Simulation summary

compound	space group	system	functional	result
ordered TiTa0.5Nb0.5Cu4	C2/m	+1% (010) biaxial strain	GGA-PBEsol	density of states within about 0.4 eV of the Fermi energy 0.441 states/eV per atom; E_strain 2.952 meV/atom; direction-averaged in-plane stress σip (positive for tension) 3.615 GPa
Sr2Ir2AlSi	P4mm	-	r²SCAN	density of states within about 0.4 eV of the Fermi energy 0.458 states/eV per atom; highest Gamma-point phonon wavenumber of the calculated cell 379.1 1/cm
Y2NO	C2/m	-	BLYP	density of states within about 0.4 eV of the Fermi energy 0.273 states/eV per atom
Ta2W2Ru	P-1	-	MS-PBEl	density of states within about 0.4 eV of the Fermi energy 0.706 states/eV per atom